Simulation summary

Task: estimate the r²SCAN+SOC result for AuH3K [I4/mmm].
Answer: valence-band spin-splitting energy 0.00 meV, valence-band linear Rashba/Dresselhaus spin-splitting coefficient 0.00 eV Å, CB spin splitting 0.00 meV and conduction-band spin-splitting coefficient α 0.00 eV Å